Computed values

C3 Cu3 Mn2 Sc4 (space group C2/c, monoclinic) by DFT (r2SCAN) -> average QTAIM charge of Sc 1.63 e, average QTAIM charge of Mn 0.80 e, average QTAIM charge of Cu -0.85 e, average QTAIM charge of C -1.86 e
C1 P1 Th2 (space group R3̄m, rhombohedral) by DFT (r2SCAN) -> average QTAIM charge of Th 1.96 e, average QTAIM charge of C -2.15 e, average QTAIM charge of P -1.77 e
Al2 Mn3 O12 Si3 (space group Ia3̄d, cubic) by r²SCAN+U -> average QTAIM charge of Mn 1.58 e, average QTAIM charge of Al 2.61 e, average QTAIM charge of Si 3.31 e, average QTAIM charge of O -1.66 e
Li2C2N8·2H2O (space group P-1) by r²SCAN+rVV10 -> average QTAIM charge of Li 0.90 e, average QTAIM charge of C 1.06 e, average QTAIM charge of O -1.34 e, average QTAIM charge of N -0.47 e, average QTAIM charge of H 0.63 e